Computed values

At the ωB97M-V//ωB97X-D3(BJ) level, gaseous TaCl4(OtBu) (name: (tert-butoxo)tetrachlorotantalum) (remark: not checked against measurements; far from the other functionals) shows a vertical ionisation energy (VIE) of 10.60 eV. According to r2SCAN-D4//ωB97X-D3(BJ), gaseous Hf(EtCp)(NMe2)3 (name: tris(dimethylamido)(ethylcyclopentadienyl)hafnium) (remark: not checked against measurements) has a vertical ionisation energy (VIE) of 6.50 eV and an adiabatic ionisation energy of 6.35 eV. At the r2SCAN-D4//ωB97X-D3(BJ) level, gaseous BMeBr (name: bromo(methyl)boron) (remark: not checked against measurements) shows a vertical ionisation energy (VIE) of 8.04 eV, a vertical electron affinity (VEA) of 0.09 eV, an AEA of 0.55 eV and a vertical photodetachment energy of the anion of 1.20 eV. According to PBE0-D3(BJ)//ωB97X-D3(BJ), gaseous GeCl3(NEt2) (name: trichloro(diethylamino)germane) (remark: not checked against measurements) has a vertical ionisation energy (VIE) of 8.72 eV, an AEA of 1.42 eV and a vertical photodetachment energy of the anion of 3.07 eV. At the CCSD(T)//ωB97X-D3(BJ) level, gaseous MoO(NH2)2 (name: diamidooxomolybdenum) (remark: not checked against measurements; a ground state's spin is unsure) shows a vertical ionisation energy (VIE) of 7.00 eV, an adiabatic ionisation energy of 7.02 eV, a vertical electron affinity (VEA) of 0.06 eV and an AEA of 0.94 eV. According to r2SCAN-D4//ωB97X-D3(BJ), gaseous FeCl(CO) (name: carbonylchloroiron) (remark: not checked against measurements) has a vertical ionisation energy (VIE) of 8.94 eV, an adiabatic ionisation energy of 8.58 eV, a vertical electron affinity (VEA) of 1.29 eV, an AEA of 1.46 eV and a vertical photodetachment energy of the anion of 1.55 eV. According to CCSD(T)//ωB97X-D3(BJ), gaseous BMe3(OH2) (name: aquatrimethylboron) (remark: not checked against measurements) has a vertical ionisation energy (VIE) of 10.29 eV and an adiabatic ionisation energy of 8.75 eV. At the CCSD(T)//ωB97X-D3(BJ) level, gaseous nBuOH (name: 1-butanol) shows a vertical ionisation energy (VIE) of 10.63 eV. According to PBE0-D3(BJ)//ωB97X-D3(BJ), gaseous BH2Me (name: methylborane) has a vertical ionisation energy (VIE) of 11.67 eV and an adiabatic ionisation energy of 10.69 eV. At the PBE0-D3(BJ)//ωB97X-D3(BJ) level, gaseous In(OAc) (name: (acetato)indium) (remark: not checked against measurements) shows a vertical ionisation energy (VIE) of 8.82 eV, an adiabatic ionisation energy of 8.68 eV, a vertical electron affinity (VEA) of 0.22 eV, an AEA of 0.29 eV and a vertical photodetachment energy of the anion of 0.45 eV. At the r2SCAN-D4//ωB97X-D3(BJ) level, gaseous InH2I (name: dihydridoiodoindium) (remark: not checked against measurements) shows a vertical ionisation energy (VIE) of 9.23 eV, an adiabatic ionisation energy of 8.96 eV and an AEA of 1.31 eV. At the B2GP-PLYP-D3(BJ)//ωB97X-D3(BJ) level, gaseous GaHBr (name: bromohydridogallium) (remark: not checked against measurements) shows a vertical ionisation energy (VIE) of 8.43 eV, an adiabatic ionisation energy of 7.35 eV, a vertical electron affinity (VEA) of 1.43 eV, an AEA of 1.99 eV and a vertical photodetachment energy of the anion of 2.41 eV.